Relaxed structures from a DFT study of the ligand transfer F* + In(CH3)3 → CH3* + InF(CH3)2, which hands CH3 to a top Si atom (originally bonded to 3 N and 1 F) on β-Si3N4(0001) with 6.0 F and 6.0 NH per nm²

They can include metastable forms and reference structures, such as a clean host or a free molecule. Learned potentials proposed many of the starting structures, and made any amorphous part.

A slab (C3F9H36InN60Si45), relaxed in r2SCAN+rVV10 with the first 60 atoms held:
154
Lattice="13.1581 0 0 -6.5791 11.3953 0 0 0 25" pbc="T T F"
H 10.907 0.976 6
H 6.859 1.361 6
H 1.971 1.461 6
H 4.328 4.775 6
H 0.28 5.159 6
H 8.55 5.26 6
H -2.251 8.573 6
H 6.859 8.958 6
H 1.971 9.058 6
H 4.546 1.866 6.36
H -0.657 2.727 6.36
H 9.269 3.005 6.359
H -2.033 5.664 6.36
H 5.922 6.525 6.36
H 2.689 6.803 6.359
H 4.546 9.463 6.36
H -0.657 10.323 6.36
H -3.89 10.602 6.359
N 8.772 0 7.197
Si 10.487 0.212 7.197
Si 7.731 1.379 7.197
Si 1.52 2.207 7.197
N -0.203 2.392 7.197
N 4.609 2.426 7.197
N 8.752 2.779 7.197
N 2.193 3.798 7.197
Si 3.908 4.011 7.197
Si 1.152 5.177 7.197
Si 8.099 6.006 7.197
N -1.97 6.225 7.197
N 6.376 6.191 7.197
N 2.173 6.577 7.197
N -4.386 7.597 7.197
Si -2.672 7.809 7.197
Si 7.731 8.975 7.197
Si 1.52 9.804 7.197
N -0.203 9.989 7.197
N 4.609 10.023 7.197
N -4.406 10.375 7.197
N 4.386 0 8.649
N 10.985 1.02 8.649
N 1.97 1.372 8.649
N 6.783 1.406 8.649
Si 5.059 1.591 8.649
Si -1.152 2.42 8.649
Si 9.251 3.586 8.649
N -2.193 3.799 8.649
N 4.406 4.818 8.649
N 0.203 5.205 8.649
N 8.549 5.171 8.649
Si -1.52 5.389 8.649
Si 5.427 6.218 8.649
Si 2.672 7.384 8.649
N 4.386 7.597 8.649
N -2.173 8.617 8.649
N 1.97 8.969 8.649
N 6.782 9.003 8.649
Si 5.059 9.188 8.649
Si -1.152 10.017 8.649
Si -3.908 11.183 8.649
N 8.772 0.001 10.104
Si 10.488 0.202 10.092
Si 7.738 1.386 10.093
Si 1.509 2.212 10.086
N -0.219 2.388 10.105
N 4.621 2.416 10.106
N 8.755 2.794 10.104
N 2.193 3.798 10.104
Si 3.91 4.001 10.092
Si 1.16 5.185 10.092
Si 8.09 6.009 10.092
N -1.958 6.214 10.105
N 6.361 6.184 10.103
N 2.177 6.592 10.104
N -4.386 7.597 10.103
Si -2.669 7.799 10.092
Si 7.739 8.982 10.092
Si 1.51 9.809 10.092
N -0.218 9.986 10.104
N 4.62 10.013 10.104
N -4.402 10.391 10.104
N 10.95 1.028 11.536
N 1.996 1.398 11.528
N 6.793 1.371 11.537
N 4.367 4.83 11.534
N 0.215 5.169 11.537
N 8.576 5.197 11.535
N -2.208 8.625 11.536
N 1.996 8.996 11.535
N 6.793 8.97 11.534
Si 5.077 1.591 11.575
Si -1.164 2.406 11.572
Si 9.244 3.601 11.572
Si -1.503 5.387 11.572
Si 5.418 6.205 11.57
Si 2.667 7.402 11.57
Si 5.077 9.187 11.57
Si -1.161 10.003 11.572
Si -3.913 11.194 11.573
N 4.385 0 11.678
N -2.192 3.798 11.674
N 4.388 7.598 11.672
N -0.139 2.351 12.948
N 4.615 2.507 12.949
N 8.687 2.744 12.946
N 6.44 6.149 12.943
N -1.965 6.298 12.946
N 2.11 6.546 12.945
N -0.139 9.949 12.945
N 4.613 10.098 12.944
N -4.472 10.336 12.948
Si 10.465 0.231 12.982
Si 7.728 1.35 12.982
Si 1.545 2.232 12.954
Si 3.89 4.035 12.982
Si 1.147 5.156 12.983
Si 8.127 6.014 12.982
Si -2.693 7.826 12.982
Si 7.725 8.942 12.98
Si 1.548 9.815 12.981
N 8.773 0 13.133
N 2.194 3.802 13.139
N -4.385 7.595 13.134
H 4.69 2.012 13.831
H -0.593 2.602 13.819
H 9.118 3.035 13.815
H -1.939 5.776 13.813
H 5.976 6.393 13.81
H 2.546 6.834 13.812
H 4.649 9.578 13.812
H -0.605 10.185 13.813
H -3.991 10.569 13.81
F 2.072 1.379 14.214
F 4.342 4.894 14.245
F 6.748 8.906 14.24
F 10.927 1.072 14.254
F 6.766 1.325 14.253
F 0.19 5.134 14.255
F 8.627 5.193 14.252
F -2.23 8.673 14.25
F 2.048 8.995 14.253
H -5.241 10.139 16.137
H 4.864 1.778 16.241
H 0.38 3.347 16.227
H -3.462 10.149 16.212
H -0.502 1.798 16.297
H 4.014 3.341 16.254
In 2.175 1.315 16.686
C 4.081 2.362 16.729
C -4.376 10.536 16.67
C 0.291 2.395 16.754
H -4.413 10.148 17.69
H 4.398 2.52 17.762
H -0.006 2.613 17.781

A slab (C3F9H36InN60Si45), relaxed in r2SCAN+rVV10 with the first 60 atoms held:
154
Lattice="13.1581 0 0 -6.5791 11.3953 0 0 0 25" pbc="T T F"
H 10.907 0.976 6
H 6.859 1.361 6
H 1.971 1.461 6
H 4.328 4.775 6
H 0.28 5.159 6
H 8.55 5.26 6
H -2.251 8.573 6
H 6.859 8.958 6
H 1.971 9.058 6
H 4.546 1.866 6.36
H -0.657 2.727 6.36
H 9.269 3.005 6.359
H -2.033 5.664 6.36
H 5.922 6.525 6.36
H 2.689 6.803 6.359
H 4.546 9.463 6.36
H -0.657 10.323 6.36
H -3.89 10.602 6.359
N 8.772 0 7.197
Si 10.487 0.212 7.197
Si 7.731 1.379 7.197
Si 1.52 2.207 7.197
N -0.203 2.392 7.197
N 4.609 2.426 7.197
N 8.752 2.779 7.197
N 2.193 3.798 7.197
Si 3.908 4.011 7.197
Si 1.152 5.177 7.197
Si 8.099 6.006 7.197
N -1.97 6.225 7.197
N 6.376 6.191 7.197
N 2.173 6.577 7.197
N -4.386 7.597 7.197
Si -2.672 7.809 7.197
Si 7.731 8.975 7.197
Si 1.52 9.804 7.197
N -0.203 9.989 7.197
N 4.609 10.023 7.197
N -4.406 10.375 7.197
N 4.386 0 8.649
N 10.985 1.02 8.649
N 1.97 1.372 8.649
N 6.783 1.406 8.649
Si 5.059 1.591 8.649
Si -1.152 2.42 8.649
Si 9.251 3.586 8.649
N -2.193 3.799 8.649
N 4.406 4.818 8.649
N 0.203 5.205 8.649
N 8.549 5.171 8.649
Si -1.52 5.389 8.649
Si 5.427 6.218 8.649
Si 2.672 7.384 8.649
N 4.386 7.597 8.649
N -2.173 8.617 8.649
N 1.97 8.969 8.649
N 6.782 9.003 8.649
Si 5.059 9.188 8.649
Si -1.152 10.017 8.649
Si -3.908 11.183 8.649
N 8.772 0 10.103
Si 10.488 0.201 10.092
Si 7.738 1.385 10.092
Si 1.509 2.212 10.086
N -0.218 2.388 10.103
N 4.621 2.415 10.105
N 8.755 2.794 10.103
N 2.194 3.798 10.104
Si 3.911 4.001 10.093
Si 1.161 5.185 10.092
Si 8.089 6.01 10.092
N -1.958 6.214 10.104
N 6.36 6.185 10.104
N 2.178 6.593 10.105
N -4.386 7.597 10.103
Si -2.669 7.799 10.092
Si 7.739 8.982 10.092
Si 1.509 9.808 10.093
N -0.219 9.985 10.105
N 4.62 10.012 10.105
N -4.402 10.391 10.103
N 10.949 1.028 11.534
N 1.993 1.396 11.53
N 6.793 1.373 11.537
N 4.371 4.826 11.537
N 0.216 5.17 11.537
N 8.574 5.198 11.535
N -2.206 8.624 11.537
N 1.993 8.996 11.538
N 6.795 8.973 11.537
Si 5.077 1.588 11.573
Si -1.167 2.406 11.566
Si 9.244 3.603 11.569
Si -1.501 5.386 11.569
Si 5.417 6.205 11.572
Si 2.666 7.403 11.573
Si 5.078 9.188 11.573
Si -1.16 10.003 11.574
Si -3.912 11.195 11.571
N 4.386 -0.001 11.674
N -2.193 3.799 11.669
N 4.387 7.598 11.674
N -0.144 2.356 12.941
N 4.607 2.495 12.948
N 8.691 2.745 12.943
N 6.439 6.151 12.945
N -1.966 6.294 12.944
N 2.109 6.545 12.948
N 4.617 10.101 12.947
N -4.464 10.338 12.949
Si 10.466 0.232 12.983
Si 7.73 1.353 12.981
Si 1.539 2.234 12.953
Si 3.889 4.028 12.984
Si 1.148 5.155 12.984
Si 8.126 6.015 12.981
Si -2.691 7.822 12.98
Si 7.729 8.945 12.981
Si 1.545 9.817 12.985
N -0.142 9.956 12.95
N 8.774 0.002 13.132
N 2.194 3.801 13.133
N -4.383 7.595 13.132
H 4.655 1.977 13.818
H -0.605 2.608 13.807
H 9.12 3.038 13.812
H -1.934 5.774 13.812
H 5.975 6.399 13.811
H 2.54 6.836 13.817
H 4.662 9.587 13.819
H -0.605 10.213 13.816
H -3.958 10.565 13.798
F 2.038 1.39 14.23
F 6.764 8.912 14.249
F 10.926 1.08 14.251
F 6.776 1.342 14.255
F 4.349 4.869 14.255
F 0.187 5.123 14.254
F 8.626 5.195 14.253
F -2.23 8.658 14.254
F 2.048 8.996 14.254
H -2.527 10.686 15.681
H 4.94 0.817 15.912
C 4.186 0.153 16.338
H 12.805 0.588 16.367
H -6.015 10.468 16.377
H 3.16 3.801 16.469
H 1.39 3.787 16.59
In 2.3 1.19 16.693
C 0.462 0.048 16.853
C 2.31 3.343 16.976
H -1.992 11.166 17.279
H -6.394 11.288 17.896
H 2.378 3.589 18.038

A slab (C3F9H36InN60Si45), relaxed in r2SCAN+rVV10 with the first 60 atoms held:
154
Lattice="13.1581 0 0 -6.5791 11.3953 0 0 0 25" pbc="T T F"
H 10.907 0.976 6
H 6.859 1.361 6
H 1.971 1.461 6
H 4.328 4.775 6
H 0.28 5.159 6
H 8.55 5.26 6
H -2.251 8.573 6
H 6.859 8.958 6
H 1.971 9.058 6
H 4.546 1.866 6.36
H -0.657 2.727 6.36
H 9.269 3.005 6.359
H -2.033 5.664 6.36
H 5.922 6.525 6.36
H 2.689 6.803 6.359
H 4.546 9.463 6.36
H -0.657 10.323 6.36
H -3.89 10.602 6.359
N 8.772 0 7.197
Si 10.487 0.212 7.197
Si 7.731 1.379 7.197
Si 1.52 2.207 7.197
N -0.203 2.392 7.197
N 4.609 2.426 7.197
N 8.752 2.779 7.197
N 2.193 3.798 7.197
Si 3.908 4.011 7.197
Si 1.152 5.177 7.197
Si 8.099 6.006 7.197
N -1.97 6.225 7.197
N 6.376 6.191 7.197
N 2.173 6.577 7.197
N -4.386 7.597 7.197
Si -2.672 7.809 7.197
Si 7.731 8.975 7.197
Si 1.52 9.804 7.197
N -0.203 9.989 7.197
N 4.609 10.023 7.197
N -4.406 10.375 7.197
N 4.386 0 8.649
N 10.985 1.02 8.649
N 1.97 1.372 8.649
N 6.783 1.406 8.649
Si 5.059 1.591 8.649
Si -1.152 2.42 8.649
Si 9.251 3.586 8.649
N -2.193 3.799 8.649
N 4.406 4.818 8.649
N 0.203 5.205 8.649
N 8.549 5.171 8.649
Si -1.52 5.389 8.649
Si 5.427 6.218 8.649
Si 2.672 7.384 8.649
N 4.386 7.597 8.649
N -2.173 8.617 8.649
N 1.97 8.969 8.649
N 6.782 9.003 8.649
Si 5.059 9.188 8.649
Si -1.152 10.017 8.649
Si -3.908 11.183 8.649
N 8.772 0 10.103
Si 10.488 0.201 10.092
Si 7.738 1.385 10.093
Si 1.51 2.211 10.088
N -0.218 2.384 10.103
N 4.62 2.414 10.106
N 8.755 2.793 10.102
N 2.193 3.798 10.105
Si 3.91 4 10.092
Si 1.161 5.185 10.092
Si 8.089 6.011 10.092
N -1.956 6.215 10.103
N 6.361 6.187 10.104
N 2.176 6.594 10.105
N -4.385 7.598 10.103
Si -2.669 7.8 10.092
Si 7.739 8.983 10.093
Si 1.509 9.807 10.093
N -0.219 9.983 10.105
N 4.623 10.013 10.104
N -4.404 10.393 10.104
N 10.949 1.027 11.535
N 1.993 1.396 11.533
N 6.794 1.373 11.538
N 4.369 4.828 11.536
N 0.216 5.17 11.536
N 8.573 5.197 11.534
N -2.205 8.622 11.538
N 1.993 8.997 11.538
N 6.795 8.975 11.538
Si 5.078 1.588 11.574
Si -1.168 2.406 11.564
Si 9.245 3.604 11.566
Si -1.501 5.385 11.567
Si 5.416 6.205 11.57
Si 2.665 7.403 11.572
Si 5.078 9.188 11.573
Si -1.16 10.001 11.576
Si -3.911 11.195 11.572
N 4.387 -0.001 11.674
N -2.193 3.799 11.663
N 4.387 7.599 11.673
N -0.147 2.361 12.939
N 4.611 2.499 12.95
N 8.696 2.745 12.941
N 6.438 6.151 12.944
N -1.967 6.289 12.943
N 2.11 6.545 12.947
N 4.615 10.099 12.948
Si 10.466 0.231 12.984
Si 7.733 1.355 12.981
Si 1.535 2.234 12.957
Si 3.889 4.029 12.983
Si 1.148 5.155 12.982
Si 8.124 6.014 12.98
Si -2.691 7.817 12.979
Si 7.731 8.945 12.982
Si 1.544 9.817 12.985
N -0.142 9.955 12.953
N -4.459 10.336 12.951
N 8.774 0.001 13.134
N 2.194 3.8 13.133
N -4.384 7.593 13.129
H 4.698 1.998 13.827
H -0.611 2.6 13.807
H 9.127 3.037 13.809
H -1.938 5.768 13.81
H 5.973 6.391 13.811
H 2.543 6.834 13.816
H 4.648 9.58 13.816
H -0.606 10.206 13.821
H -3.938 10.546 13.796
F 2.011 1.395 14.243
F 10.929 1.077 14.253
F 6.783 1.356 14.257
F 4.348 4.875 14.251
F 0.192 5.124 14.257
F 8.623 5.194 14.253
F -2.23 8.646 14.256
F 6.77 8.917 14.253
F 2.05 8.996 14.254
H 4.443 0.018 14.874
C -2.185 11.382 15.969
H 5.323 0.415 16.346
H -2.241 10.335 16.267
H -5.925 10.679 16.306
H 2.105 3.802 16.415
In 2.652 1.128 16.641
H 3.851 3.624 16.662
C 0.793 0.085 17.034
H -0.054 0.77 16.966
C 2.872 3.262 16.975
H 2.737 3.497 18.032
H -5.789 11.036 18.03

A slab (CF8H30N60Si45), relaxed in r2SCAN+rVV10 with the first 60 atoms held:
144
Lattice="13.1581 0 0 -6.5791 11.3953 0 0 0 25" pbc="T T F"
H 10.907 0.976 6
H 6.859 1.361 6
H 1.971 1.461 6
H 4.328 4.775 6
H 0.28 5.159 6
H 8.55 5.26 6
H -2.251 8.573 6
H 6.859 8.958 6
H 1.971 9.058 6
H 4.546 1.866 6.36
H -0.657 2.727 6.36
H 9.269 3.005 6.359
H -2.033 5.664 6.36
H 5.922 6.525 6.36
H 2.689 6.803 6.359
H 4.546 9.463 6.36
H -0.657 10.323 6.36
H -3.89 10.602 6.359
N 8.772 0 7.197
Si 10.487 0.212 7.197
Si 7.731 1.379 7.197
Si 1.52 2.207 7.197
N -0.203 2.392 7.197
N 4.609 2.426 7.197
N 8.752 2.779 7.197
N 2.193 3.798 7.197
Si 3.908 4.011 7.197
Si 1.152 5.177 7.197
Si 8.099 6.006 7.197
N -1.97 6.225 7.197
N 6.376 6.191 7.197
N 2.173 6.577 7.197
N -4.386 7.597 7.197
Si -2.672 7.809 7.197
Si 7.731 8.975 7.197
Si 1.52 9.804 7.197
N -0.203 9.989 7.197
N 4.609 10.023 7.197
N -4.406 10.375 7.197
N 4.386 0 8.649
N 10.985 1.02 8.649
N 1.97 1.372 8.649
N 6.783 1.406 8.649
Si 5.059 1.591 8.649
Si -1.152 2.42 8.649
Si 9.251 3.586 8.649
N -2.193 3.799 8.649
N 4.406 4.818 8.649
N 0.203 5.205 8.649
N 8.549 5.171 8.649
Si -1.52 5.389 8.649
Si 5.427 6.218 8.649
Si 2.672 7.384 8.649
N 4.386 7.597 8.649
N -2.173 8.617 8.649
N 1.97 8.969 8.649
N 6.782 9.003 8.649
Si 5.059 9.188 8.649
Si -1.152 10.017 8.649
Si -3.908 11.183 8.649
Si 10.49 0.203 10.092
Si 7.739 1.382 10.091
Si 1.51 2.203 10.109
N -0.219 2.386 10.102
N 4.621 2.414 10.107
N 8.75 2.794 10.102
N 2.193 3.792 10.103
Si 3.907 4 10.091
Si 1.161 5.178 10.091
Si 8.088 6.01 10.092
N -1.96 6.214 10.102
N 6.361 6.189 10.104
N 2.177 6.589 10.102
N -4.386 7.598 10.106
Si -2.669 7.798 10.091
Si 7.741 8.985 10.091
Si 1.512 9.806 10.092
N -0.217 9.982 10.103
N 4.622 10.013 10.104
N -4.399 10.391 10.101
N 2.194 11.394 10.104
N 10.949 1.031 11.536
N 6.795 1.363 11.536
N 4.367 4.833 11.53
N 0.212 5.169 11.531
N 8.567 5.196 11.536
N -2.202 8.619 11.537
N 1.997 8.992 11.535
N 6.795 8.979 11.538
N 1.982 1.385 11.56
Si 5.08 1.587 11.57
Si -1.165 2.414 11.565
Si 9.24 3.602 11.566
Si -1.502 5.385 11.566
Si 5.415 6.205 11.568
Si 2.664 7.394 11.57
Si 5.077 9.186 11.57
Si -1.158 9.999 11.57
Si -3.911 11.2 11.567
N 10.956 3.802 11.66
N 4.387 7.598 11.674
N -2.188 11.391 11.677
N -0.157 2.386 12.935
N 4.634 2.511 12.942
N 8.686 2.742 12.943
N 6.436 6.156 12.945
N -1.962 6.292 12.946
N 2.104 6.535 12.94
N -0.136 9.945 12.946
N 4.615 10.098 12.946
N -4.435 10.314 12.941
Si 10.468 0.231 12.979
Si 7.733 1.345 12.976
Si 3.88 4.029 12.972
Si 1.152 5.131 12.973
Si 8.121 6.01 12.982
Si -2.69 7.816 12.977
Si 7.734 8.938 12.976
Si 1.551 9.81 12.979
Si 1.536 2.178 13.055
N 2.198 3.789 13.115
N 8.776 7.587 13.137
N 2.197 11.392 13.136
H -3.833 10.439 13.745
H 4.824 2.059 13.826
H -0.645 2.57 13.802
H 9.127 3.029 13.808
H -1.934 5.765 13.811
H 5.967 6.392 13.81
H 2.541 6.818 13.809
H 4.621 9.567 13.808
H -0.598 10.199 13.81
F 10.927 1.065 14.26
F 6.772 1.322 14.254
F 4.351 4.86 14.252
F 0.198 5.117 14.253
F 8.615 5.189 14.258
F -2.239 8.671 14.25
F 6.778 8.931 14.254
F 2.053 8.992 14.254
C 1.919 1.352 14.675
H 2.956 1.036 14.793
H 1.267 0.499 14.859
H 1.728 2.106 15.446
